Computed values

Si: the Si(001) surface with 4 O added, structure 82583e by PBEsol => total energy change from the initial state -1.54 eV
HfO2: polar orthorhombic HfO2 with 1 N, 1 Zr and 1 H added, and 1 Hf and 1 O removed, structure aec241 by PBEsol => total energy change from the initial state 0.63 eV